{"formula": "(100) silicon with a 2×1 dimer reconstruction and every dimer atom singly F-terminated", "case": "etch step (*Si)2(*SiF)SiF + MeOH(g) → (*Si)2(*SiF)Si(OCH3) + HF(g) (MeOH replacing F), lateral cell size: 1.18 nm²", "xc": "HSE06-D3(BJ)//r2SCAN+rVV10", "remark": "not checked against measurements", "reactant adsorption energy (negative if bound) [eV]": -0.47, "E(separated products) − E(separated reactants) [eV]": 0.10, "final-state energy relative to the separated reactants (products still adsorbed) [eV]": -0.40, "desorption energy of the gas-phase product [eV]": 0.50}